compound & system & method & spin density integrated over the atom's Voronoi cell [electrons] \\
\hline
monoclinic hafnium dioxide & Hg_Hf, charge -1, spin 1/2, about C1 symmetry, nucleus: Hf with 7 O at 2.01 to 2.32 Å, 4.65 Å from the atom with the most spin & PBEsol on HSE06 geometries & 0.004 \\